rhombohedral IrV$_{3}$Zr$_{2}$ [R$\bar{3}$m], Mo on the vanadium site, 1 of 12 replaced by PBEsol (remark: doubtful: the average over energy may be far from the value at the Fermi level itself, and can even change the other way) → average DOS within approximately ±0.4 eV of the Fermi level 0.877 states/eV per atom
NbV3Rh4In2 [Amm2] by HISS → V/N 15.0 Å^3/atom
Y5S7 [C2/m], neutral Y vacancy (site 3 of 3), 36-atom cell by HSE06 → average DOS within approximately ±0.4 eV of the Fermi level 0.000 states/eV per atom
MgNiP [P4/nmm], Al substituting for Mg, 1 in 16 by rev-vdW-DF2 (remark: doubtful: it includes the strain energy of another functional's geometry) → substitution energy 0.51 eV
beta-dialuminium titanium pentaoxide [Cmcm], Sb on the Ti site, 1 of 6 replaced by WC (remark: doubtful: it includes the strain energy of another functional's geometry) → substitution energy 7.74 eV
Hg6SeTe5 [Pm] by r2SCANh → computed HOMO-LUMO gap 0.184 eV
powellite (calcium molybdenum oxide), (001) face, film 8.5 angstroms in thickness by PBEsol → specific surface energy 0.47 J m⁻²
rhombohedral Sc$_{8}$As$_{3}$PSe$_{4}$ [R$\bar{3}$m], S on the Se site (site 1 of 2), 1 of 8 replaced by r2SCAN+SOC → average DOS within approximately ±0.4 eV of the Fermi level 0.407 states/eV per atom
Fe5O8 [C2/m] by HISS → maximum site-projected spin moment 4.245 Bohr magnetons
hexagonal In$_{6}$Y$_{2}$La [P6/mmm], neutral Y vacancy defect, 27 atoms per supercell by r2SCAN → average DOS within approximately ±0.4 eV of the Fermi level 0.525 states/eV per atom
Ti6MoCo5 [Cmmm], (010) surface, 12.5 Å film by vdW-DF-C09 → work function φ 3.85 eV
cubic AgAuYMg (110) surface [F$\bar{4}$3m], film 4.9 angstroms in thickness by r2SCAN → specific surface energy 1.02 J m⁻²
tetragonal LuLaB$_{4}$C$_{4}$ [P4/m] by PET-OMat-S (machine-learned potential) → v$_{t}$ (polycrystal) 4.162 km/s, θ$_{D}$^el 623.0 K
rhombohedral CuSr (11$\bar{2}$0) surface [R$\bar{3}$m], film 6.4 angstroms in thickness by r2SCAN → specific surface energy 0.67 J m⁻²
LaIr2Ga2 [P4/nmm], (100) surface, 6.4 Å film by PET-OMAD-S (machine-learned potential) → specific surface energy 1.37 J m⁻²
chalcopyrite silver gallium disulfide (110) surface [I$\bar{4}$2d], film 4.0 angstroms in thickness by LDA → electron affinity (EA) 4.08 eV